Computed values

| Formula | Symmetry | Case | Theory | Remark | Smallest-magnitude principal value of the ²⁵Mg hyperfine tensor [MHz] | Principal value of A(²⁵Mg) with the second-largest magnitude [MHz] | Largest-magnitude principal value of the ²⁵Mg hyperfine tensor [MHz] |
|---|---|---|---|---|---|---|---|
| c-boron nitride | - | defect pair of a vacant N site and a Mg atom occupying a B lattice site, charge -1, spin 1/2, about Cs symmetry, nucleus: Mg with 3 N at 1.93 to 1.95 Å, part of the defect, 2.28 Å from the atom with the most spin | hybrid DFT (HSE06) | the isotropic part lacks core polarization | 3.87 | 4.02 | -5.27 |
| magnesia (MgO) | #225 | S atom occupying an O lattice site, charge +1, spin 1/2, about D2h symmetry, nucleus: Mg with 6 O at 2.10 to 2.11 Å, 3.63 Å from the atom with the most spin, mean of 4 alike | hybrid DFT (HSE06) | the isotropic part lacks core polarization | 0.36 | 0.55 | 0.61 |